Within HSE06 on r²SCAN geometries, an O atom (bonded to 1 In, 2 Ga and 1 Zn; 2.65 Å from the defect) at an O vacancy (charge 0; the missing O was bonded to 3 In and 1 Zn; nearest metals Zn at 1.6 Å, In at 2.0 Å, In at 2.3 Å, In at 2.5 Å and Zn at 3.0 Å) in amorphous InGaZnO4 (a-InGaZnO4) (remark: such values missed their lab check; a learned potential made the glass; the sign means little, as η is near 1) is found to have a ¹⁷O C_Q of -1.15 MHz.